Simulation summary

## gas-phase proton-transfer reaction WOF4 + HBr → WOBrF3 + HF
PW6B95-D3(BJ)//ωB97X-D3(BJ) results
remark: the same calculation in ωB97M-V missed its lab check on transition metals' reaction enthalpies
heat of reaction ΔH at 298 K: 23.6 kJ/mol